## dried amorphous SiO2, with strained, exposed Si and 1.4 free OH per nm², I atom (in HfI4; bonded to Hf; one of 3 alike) of reacted HfI4 (inserted into a surface Si-O bond), coverage 0.69 per nm²
HSE06 ΔSCF on r²SCAN+rVV10 geometries results
remark: not checked against measurements; one small patch, and a learned potential made the glass; the surface is metastable, as it has a lower form; other products may be lower
I 3d5/2 XPS chemical shift referenced to the I atom bonded to Hf in the free HfI4 molecule: -0.99 eV

## bare α-Al2O3(0001), I atom (bonded to Al of the surface) of reacted HfI4 (split into HfI3 (on Al and O) and I (on Al)), coverage 0.73 per nm²
r²SCAN ΔSCF on r²SCAN+rVV10 geometries results
remark: not checked against measurements; other products may be lower
I 3d5/2 XPS chemical shift referenced to the I atom bonded to Hf in the free HfI4 molecule: -2.66 eV
initial-state I 3d5/2 chemical shift referenced to Hf-bonded I in the free HfI4 molecule: -2.27 eV
final-state effect on the I 3d5/2 core-electron binding energy shift from I bonded to Hf in gaseous HfI4: -0.39 eV